When MgZrNi₂ (space group Amm2) is calculated with r2SCAN, the average DOS within approximately ±0.2 eV of the Fermi level is 0.659 states/eV per atom, the intraband plasma frequency ω_p (isotropic average) is 3.944 eV and the bulk resistivity × MFP, directional mean is 13.32 10⁻¹⁶ Ω m².